Computed values

At the LAK on r2SCAN+rVV10 geometries level, 2H-WS2 (P63/mmc) with P on 1.56% of the S sites (5.7×10²⁰ cm⁻³) (bulk layered crystal, periodic array of neutral dopants, at the undoped r2SCAN+rVV10 lattice, no spin-orbit coupling) (remark: not checked against measurements) shows a doping-induced valence band edge shift (aligned at the host cores) of 0.077 eV, a Bloch character retained by the valence band edge of 96 %, a percentage contribution of phosphorus to the valence band maximum (VBM) of 2.3 %, a CBM shift upon doping, with host-core alignment of 0.022 eV, a CBM spectral weight of 98 % and a proportion of the CBM wavefunction residing on P of 0.2 %.
At the LAK on r2SCAN geometries level, Al-doped SiGe (F-43m, 2.2×10²⁰ cm⁻³, 0.926% of Si sites substituted) (ordered alloy, neutral dopants in a periodic supercell, undoped r2SCAN lattice parameters, without SOC) (remark: not checked against measurements) shows a doping-induced valence band edge shift (aligned at the host cores) of 0.042 eV, a Bloch character retained by the valence band edge of 97 %, a percentage contribution of aluminum to the valence band maximum (VBM) of 0.9 %, a CBM shift upon doping, with host-core alignment of 0.017 eV, a CBM spectral weight of 99 % and a proportion of the CBM wavefunction residing on Al of 0.2 %.
According to HSE06 on r2SCAN geometries, heavily carbon-doped GaAs (F-43m, 1.4×10²¹ dopant atoms/cm³ on 6.25% of the gallium sites) (periodically repeated neutral dopants, lattice constants fixed at the undoped r2SCAN values, no SOC) (remark: not checked against measurements; its carriers are neither clearly free nor bound) has a doping-induced valence band edge shift (aligned at the host cores) of -0.045 eV, a Bloch character retained by the valence band edge of 93 %, a percentage contribution of carbon to the valence band maximum (VBM) of 1.2 % and a valence band edge spin splitting (minority minus majority) of 0.018 eV.
At the LAK on r2SCAN geometries level, 4H-SiC (P63mc) doped with 7.6×10²⁰ cm⁻³ N (1.56% of the C sublattice) (dopants: neutral and periodic, site: quasi-cubic, neighbors: 4 Si, lattice: undoped r2SCAN, site symmetry: 3m, SOC: off) (remark: not checked against measurements; another form is close in energy, and other methods may prefer it) shows a doping-induced valence band edge shift (aligned at the host cores) of -0.026 eV, a Bloch character retained by the valence band edge of 97 %, a percentage contribution of nitrogen to the valence band maximum (VBM) of 0.4 %, a CBM shift upon doping, with host-core alignment of -0.093 eV, a CBM spectral weight of 94 % and a proportion of the CBM wavefunction residing on N of 1.9 %.
At the HSE06 on r2SCAN+rVV10 geometries level, the 2H polytype of WSe2 (P63/mmc) with arsenic replacing 6.25% of the selenium (2.0×10²¹ dopant atoms per cm³) (ordered uncharged dopants in a bulk layered crystal, r2SCAN+rVV10-optimized lattice of the undoped material, spin-orbit effects ignored) (remark: not checked against measurements) shows a doping-induced valence band edge shift (aligned at the host cores) of 0.310 eV, a Bloch character retained by the valence band edge of 83 %, a percentage contribution of arsenic to the valence band maximum (VBM) of 8.7 %, a valence band edge spin splitting (minority minus majority) of 0.183 eV, a CBM shift upon doping, with host-core alignment of 0.069 eV and a CBM spectral weight of 97 %.
At the HSE06 on r2SCAN geometries level, Ge-doped GaAs (F-43m, 6.9×10²⁰ cm⁻³, 3.12% of As sites substituted) (periodically repeated neutral dopants, lattice constants fixed at the undoped r2SCAN values, no SOC) (remark: not checked against measurements) shows a doping-induced valence band edge shift (aligned at the host cores) of 0.143 eV, a Bloch character retained by the valence band edge of 95 %, a percentage contribution of germanium to the valence band maximum (VBM) of 5.9 %, a CBM shift upon doping, with host-core alignment of 0.072 eV, a CBM spectral weight of 96 % and a proportion of the CBM wavefunction residing on Ge of 0.9 %.
At the TASK on r2SCAN geometries level, Si3Ge (P-4m2) with a substitutional Ga concentration of 7.5×10²⁰/cm³ (6.25% of Ge lattice sites) (ordered alloy, neutral dopants in a periodic supercell, undoped r2SCAN lattice parameters, without SOC) (remark: not checked against measurements) shows a doping-induced valence band edge shift (aligned at the host cores) of 0.118 eV, a Bloch character retained by the valence band edge of 97 %, a percentage contribution of gallium to the valence band maximum (VBM) of 3.9 %, a CBM shift upon doping, with host-core alignment of 0.075 eV, a CBM spectral weight of 98 % and a proportion of the CBM wavefunction residing on Ga of 2.0 %.
According to DFT-r2SCAN, Si3Ge (P-4m2) with N on 2.08% of the Si sites (7.5×10²⁰ cm⁻³) (ordered alloy, periodic array of neutral dopants, site beside 4 Si, at the undoped r2SCAN lattice, site symmetry m, no spin-orbit coupling) (remark: not checked against measurements) has a doping-induced valence band edge shift (aligned at the host cores) of -0.044 eV, a Bloch character retained by the valence band edge of 87 %, a percentage contribution of nitrogen to the valence band maximum (VBM) of 2.2 %, a valence band edge spin splitting (minority minus majority) of -0.031 eV, a CBM shift upon doping, with host-core alignment of 0.023 eV and a CBM spectral weight of 95 %.
According to DFT-r2SCAN, heavily tellurium-doped InP (F-43m, 1.2×10²¹ dopant atoms/cm³ on 6.25% of the phosphorus sites) (neutral dopants in a periodic supercell, lattice constants fixed at the undoped r2SCAN+rVV10 values, without SOC) (remark: not checked against measurements) has a doping-induced valence band edge shift (aligned at the host cores) of -0.074 eV, a Bloch character retained by the valence band edge of 99 %, a percentage contribution of tellurium to the valence band maximum (VBM) of 6.0 %, a CBM shift upon doping, with host-core alignment of -0.047 eV, a CBM spectral weight of 94 % and a proportion of the CBM wavefunction residing on Te of 1.3 %.
According to DFT-r2SCAN, heavily doped Ge (Fd-3m) with In substituting for 1.85% of the host atoms (8.1×10²⁰ cm⁻³) (neutral dopants arranged periodically, fixed undoped r2SCAN cell, without spin-orbit interaction, Ec evaluated at L) (remark: not checked against measurements) has a doping-induced valence band edge shift (aligned at the host cores) of 0.174 eV, a Bloch character retained by the valence band edge of 89 %, a percentage contribution of indium to the valence band maximum (VBM) of 5.4 %, a CBM shift upon doping, with host-core alignment of 0.070 eV, a CBM spectral weight of 96 % and a proportion of the CBM wavefunction residing on In of 0.9 %.
At the TASK on r2SCAN geometries level, heavily doped Si (Fd-3m) with Ge substituting for 0.781% of the host atoms (3.9×10²⁰ cm⁻³) (periodically repeated neutral dopants, lattice constants fixed at the undoped r2SCAN values, no SOC) (remark: not checked against measurements) shows a doping-induced valence band edge shift (aligned at the host cores) of 0.005 eV, a Bloch character retained by the valence band edge of 100 %, a percentage contribution of germanium to the valence band maximum (VBM) of 1.3 %, a CBM shift upon doping, with host-core alignment of 0.002 eV, a CBM spectral weight of 100 % and a proportion of the CBM wavefunction residing on Ge of 0.9 %.
At the HSE06 on r2SCAN geometries level, N-doped 4H-SiC (P6₃mc, 3.0×10²¹ cm⁻³, 6.25% of C sites substituted) (dopants: neutral and periodic, site: quasi-cubic, neighbors: 4 Si, lattice: undoped r2SCAN, site symmetry: 3m, SOC: off) (remark: not checked against measurements; another form is close in energy, and other methods may prefer it) shows a doping-induced valence band edge shift (aligned at the host cores) of -0.081 eV, a Bloch character retained by the valence band edge of 91 % and a percentage contribution of nitrogen to the valence band maximum (VBM) of 0.9 %.
According to HSE06 on r2SCAN geometries, SnO2 (P42/mnm) with Bi on 4.17% of the Sn sites (1.1×10²¹ cm⁻³) (periodic array of neutral dopants, at the undoped r2SCAN lattice, no spin-orbit coupling) (remark: not checked against measurements) has a doping-induced valence band edge shift (aligned at the host cores) of -0.018 eV, a Bloch character retained by the valence band edge of 99 %, a percentage contribution of bismuth to the valence band maximum (VBM) of 0.0 % and a valence band edge spin splitting (minority minus majority) of 0.018 eV.
According to LAK on r2SCAN geometries, Mg-doped InAs (F-43m, 5.6×10²⁰ cm⁻³, 3.12% of In sites substituted) (neutral dopants in a periodic supercell, lattice constants fixed at the undoped r2SCAN+rVV10 values, without SOC) (remark: not checked against measurements) has a doping-induced valence band edge shift (aligned at the host cores) of 0.031 eV, a Bloch character retained by the valence band edge of 99 %, a percentage contribution of magnesium to the valence band maximum (VBM) of 0.2 %, a CBM shift upon doping, with host-core alignment of 0.093 eV, a CBM spectral weight of 98 % and a proportion of the CBM wavefunction residing on Mg of 0.4 %.
According to TASK on r2SCAN geometries, Be-doped InAs (F-43m, 6.6×10²⁰ cm⁻³, 3.7% of In sites substituted) (neutral dopants in a periodic supercell, lattice constants fixed at the undoped r2SCAN+rVV10 values, without SOC) (remark: not checked against measurements) has a doping-induced valence band edge shift (aligned at the host cores) of 0.033 eV, a Bloch character retained by the valence band edge of 98 %, a percentage contribution of beryllium to the valence band maximum (VBM) of 0.2 %, a CBM shift upon doping, with host-core alignment of 0.078 eV, a CBM spectral weight of 99 % and a proportion of the CBM wavefunction residing on Be of 1.2 %.
At the TASK on r2SCAN+rVV10 geometries level, Ta-doped 2H-MoSe2 (P63/mmc) with 3.12% of Mo sites substituted (5.0×10²⁰ cm⁻³) (ordered uncharged dopants in a bulk layered crystal, r2SCAN+rVV10-optimized lattice of the undoped material, spin-orbit effects ignored) (remark: not checked against measurements) shows a doping-induced valence band edge shift (aligned at the host cores) of 0.061 eV, a Bloch character retained by the valence band edge of 95 %, a percentage contribution of tantalum to the valence band maximum (VBM) of 2.7 %, a CBM shift upon doping, with host-core alignment of 0.024 eV, a CBM spectral weight of 97 % and a proportion of the CBM wavefunction residing on Ta of 0.3 %.
At the TASK on r2SCAN geometries level, bulk ZnO (P63mc) in which antimony occupies 2.78% of the zinc positions (impurity density 1.2×10²¹ cm⁻³) (neutral dopant in a 3m configuration, repeated periodically, cell clamped at the dopant-free r2SCAN lattice, SO coupling ignored) (remark: not checked against measurements; another form is close in energy, and other methods may prefer it) shows a doping-induced valence band edge shift (aligned at the host cores) of 0.052 eV, a Bloch character retained by the valence band edge of 80 %, a percentage contribution of antimony to the valence band maximum (VBM) of 0.0 %, a CBM shift upon doping, with host-core alignment of 0.318 eV, a CBM spectral weight of 76 % and a proportion of the CBM wavefunction residing on Sb of 7.5 %.
At the DFT-r2SCAN level, bulk ZnO (P63mc) in which silicon occupies 6.25% of the zinc positions (impurity density 2.6×10²¹ cm⁻³) (periodically repeated neutral dopants, lattice constants fixed at the undoped r2SCAN values, no SOC) (remark: not checked against measurements) shows a doping-induced valence band edge shift (aligned at the host cores) of -0.032 eV, a Bloch character retained by the valence band edge of 67 %, a percentage contribution of silicon to the valence band maximum (VBM) of 0.0 %, a CBM shift upon doping, with host-core alignment of -0.334 eV, a CBM spectral weight of 93 % and a proportion of the CBM wavefunction residing on Si of 2.9 %.
According to DFT-r2SCAN, diamond (Fd-3m) with N on 0.781% of the C sites (1.4×10²¹ cm⁻³) (periodic array of neutral dopants, at the undoped r2SCAN lattice, site symmetry 3m, no spin-orbit coupling) (remark: not checked against measurements) has a doping-induced valence band edge shift (aligned at the host cores) of -0.010 eV, a Bloch character retained by the valence band edge of 97 %, a percentage contribution of nitrogen to the valence band maximum (VBM) of 2.1 %, a valence band edge spin splitting (minority minus majority) of 0.022 eV, a CBM shift upon doping, with host-core alignment of -0.055 eV and a CBM spectral weight of 82 %.
According to TASK on r2SCAN geometries, niobium-doped P6₃mc ZnO with 2.08% substitution on the zinc sublattice (8.8×10²⁰ dopant atoms/cm³) (periodic array of neutral dopants, at the undoped r2SCAN lattice, site symmetry m, no spin-orbit coupling) (remark: not checked against measurements; another form is close in energy, and other methods may prefer it; dopant states pin the Fermi level, so the carrier count is an estimate) has a doping-induced valence band edge shift (aligned at the host cores) of -0.022 eV, a Bloch character retained by the valence band edge of 88 %, a percentage contribution of niobium to the valence band maximum (VBM) of 0.1 %, a valence band edge spin splitting (minority minus majority) of 0.002 eV, a CBM shift upon doping, with host-core alignment of -0.063 eV and a CBM spectral weight of 98 %.
At the r2SCAN on r2SCAN+rVV10 geometries level, the 2H polytype of MoS2 (P63/mmc) with arsenic replacing 6.25% of the sulfur (2.3×10²¹ dopant atoms per cm³) (ordered uncharged dopants in a bulk layered crystal, r2SCAN+rVV10-optimized lattice of the undoped material, spin-orbit effects ignored) (remark: not checked against measurements) shows a doping-induced valence band edge shift (aligned at the host cores) of 0.222 eV, a Bloch character retained by the valence band edge of 90 %, a percentage contribution of arsenic to the valence band maximum (VBM) of 7.1 %, a CBM shift upon doping, with host-core alignment of 0.041 eV, a CBM spectral weight of 92 % and a proportion of the CBM wavefunction residing on As of 0.7 %.
According to LAK on r2SCAN geometries, beta-Ga2O3 (C2/m) containing 3.2×10²¹ bromine atoms per cubic centimeter in place of 5.56% of its oxygen atoms (periodic array of neutral dopants, site beside 3 Ga (1 of them tetrahedral), at the undoped r2SCAN lattice, no spin-orbit coupling) (remark: not checked against measurements; forms that distort the whole host were lower) has a doping-induced valence band edge shift (aligned at the host cores) of 0.231 eV, a Bloch character retained by the valence band edge of 65 %, a percentage contribution of bromine to the valence band maximum (VBM) of 21 %, a CBM shift upon doping, with host-core alignment of -0.001 eV, a CBM spectral weight of 91 % and a proportion of the CBM wavefunction residing on Br of 1.8 %.
According to LAK on r2SCAN geometries, N-doped 4H-SiC (P6₃mc, 1.3×10²¹ cm⁻³, 2.78% of C sites substituted) (dopants: neutral and periodic, site: hexagonal, neighbors: 4 Si, lattice: undoped r2SCAN, site symmetry: 3m, SOC: off) (remark: not checked against measurements; another form is close in energy, and other methods may prefer it) has a doping-induced valence band edge shift (aligned at the host cores) of -0.055 eV, a Bloch character retained by the valence band edge of 95 %, a percentage contribution of nitrogen to the valence band maximum (VBM) of 0.7 %, a CBM shift upon doping, with host-core alignment of -0.058 eV, a CBM spectral weight of 100 % and a proportion of the CBM wavefunction residing on N of 1.2 %.
At the DFT-r2SCAN level, InGaZnO4 (R3m) with Al on 25% of the In sites (3.1×10²¹ cm⁻³) (crystal with Ga and Zn in separate layers, periodic array of neutral dopants, at the undoped r2SCAN lattice, no spin-orbit coupling) (remark: not checked against measurements) shows a doping-induced valence band edge shift (aligned at the host cores) of 0.047 eV, a Bloch character retained by the valence band edge of 97 %, a percentage contribution of aluminum to the valence band maximum (VBM) of 0.0 %, a CBM shift upon doping, with host-core alignment of 0.087 eV, a CBM spectral weight of 99 % and a proportion of the CBM wavefunction residing on Al of 2.7 %.
At the LAK on r2SCAN geometries level, 3C-SiC (F-43m) with Bi on 1.56% of the Si sites (7.6×10²⁰ cm⁻³) (periodic array of neutral dopants, at the undoped r2SCAN lattice, no spin-orbit coupling) (remark: not checked against measurements) shows a doping-induced valence band edge shift (aligned at the host cores) of -0.028 eV, a Bloch character retained by the valence band edge of 98 %, a percentage contribution of bismuth to the valence band maximum (VBM) of 0.7 %, a CBM shift upon doping, with host-core alignment of -0.042 eV, a CBM spectral weight of 99 % and a proportion of the CBM wavefunction residing on Bi of 2.8 %.
According to TASK on r2SCAN geometries, Ge-doped InGaZnO4 (R3m, 6.25% of In sites, 7.7×10²⁰ cm⁻³) (gallium and zinc occupying different crystal layers, neutral dopant superlattice, r2SCAN cell parameters of the undoped host, SOC excluded) (remark: not checked against measurements) has a doping-induced valence band edge shift (aligned at the host cores) of 0.004 eV, a Bloch character retained by the valence band edge of 99 %, a percentage contribution of germanium to the valence band maximum (VBM) of 0.0 %, a CBM shift upon doping, with host-core alignment of -0.134 eV, a CBM spectral weight of 98 % and a proportion of the CBM wavefunction residing on Ge of 2.7 %.
At the DFT-r2SCAN level, tetragonal SnO2 (P42/mnm) doped with 5.7×10²⁰ cm⁻³ Ti (2.08% of the Sn sites) (periodically repeated neutral dopants, lattice constants fixed at the undoped r2SCAN values, no SOC) (remark: not checked against measurements) shows a doping-induced valence band edge shift (aligned at the host cores) of 0.017 eV, a Bloch character retained by the valence band edge of 99 %, a percentage contribution of titanium to the valence band maximum (VBM) of 0.0 %, a CBM shift upon doping, with host-core alignment of 0.070 eV, a CBM spectral weight of 97 % and a proportion of the CBM wavefunction residing on Ti of 0.4 %.
According to DFT-r2SCAN, ZnO (P63mc) with Ge on 2.78% of the Zn sites (1.2×10²¹ cm⁻³) (periodic array of neutral dopants, at the undoped r2SCAN lattice, no spin-orbit coupling) (remark: not checked against measurements) has a doping-induced valence band edge shift (aligned at the host cores) of -0.019 eV, a Bloch character retained by the valence band edge of 86 %, a percentage contribution of germanium to the valence band maximum (VBM) of 0.0 %, a CBM shift upon doping, with host-core alignment of -0.208 eV, a CBM spectral weight of 95 % and a proportion of the CBM wavefunction residing on Ge of 3.7 %.
At the TASK on r2SCAN geometries level, Ti-doped InGaZnO4 (R3m, 11.1% of Zn sites substituted, 1.4×10²¹ cm⁻³) (gallium and zinc occupying different crystal layers, neutral dopant superlattice, r2SCAN cell parameters of the undoped host, SOC excluded) (remark: not checked against measurements) shows a doping-induced valence band edge shift (aligned at the host cores) of -0.176 eV, a Bloch character retained by the valence band edge of 74 %, a percentage contribution of titanium to the valence band maximum (VBM) of 0.6 %, a valence band edge spin splitting (minority minus majority) of 0.004 eV, a CBM shift upon doping, with host-core alignment of -0.033 eV and a CBM spectral weight of 98 %.
At the TASK on r2SCAN geometries level, Te-doped 4H-SiC (P6₃mc, 1.3×10²¹ cm⁻³, 2.78% of Si sites substituted) (ordered neutral k-site dopants, 4 C neighbors, undoped-host lattice (r2SCAN), site sym. m, w/o SOC) (remark: not checked against measurements; another form is close in energy, and other methods may prefer it) shows a doping-induced valence band edge shift (aligned at the host cores) of -0.049 eV, a Bloch character retained by the valence band edge of 97 % and a percentage contribution of tellurium to the valence band maximum (VBM) of 0.8 %.
At the DFT-r2SCAN level, SnO2 (P42/mnm) with Si on 4.17% of the Sn sites (1.1×10²¹ cm⁻³) (periodic array of neutral dopants, at the undoped r2SCAN lattice, no spin-orbit coupling) (remark: not checked against measurements) shows a doping-induced valence band edge shift (aligned at the host cores) of 0.152 eV, a Bloch character retained by the valence band edge of 85 %, a percentage contribution of silicon to the valence band maximum (VBM) of 0.0 %, a CBM shift upon doping, with host-core alignment of -0.045 eV, a CBM spectral weight of 99 % and a proportion of the CBM wavefunction residing on Si of 1.4 %.
At the TASK on r2SCAN geometries level, beta-Ga2O3 (C2/m) containing 3.2×10²¹ hydrogen atoms per cubic centimeter in place of 5.56% of its oxygen atoms (neutral dopants periodically arranged on Cs sites adjoining 3 Ga (including 1 tetrahedral), undoped lattice constants from r2SCAN, SOC omitted) (remark: not checked against measurements; another form is close in energy, and other methods may prefer it; its carriers are neither clearly free nor bound) shows a doping-induced valence band edge shift (aligned at the host cores) of -0.095 eV, a Bloch character retained by the valence band edge of 83 %, a percentage contribution of hydrogen to the valence band maximum (VBM) of 0.2 %, a CBM shift upon doping, with host-core alignment of 0.353 eV, a CBM spectral weight of 90 % and a proportion of the CBM wavefunction residing on H of 2.5 %.